When unstrained PtS (P42/mmc) is measured, the optical gap is 0.8 eV (298 K). Calculations on tetragonal PtS (under biaxial strain of +1% in the (001) plane) with HSE06@PBE yield a theoretical smallest direct gap of 1.697 eV. Measurements on Ag2O (Pn-3m) find a band gap of 1.4 eV (direct, approximate). With GW (G₀W₀@LDA), we obtain for cuprite-type Ag2O (space group No. 224) a theoretical smallest direct gap of 1.089 eV. Calculations on monoclinic Ge2SiN4 (space group No. 6) (-1% [010] uniaxial strain) with DFT-LDA yield a theoretical smallest direct gap of 3.193 eV. Calculations on cubic Ge5HfN8 (space group No. 216) with HSE06@PBE yield a theoretical smallest direct gap of 2.535 eV.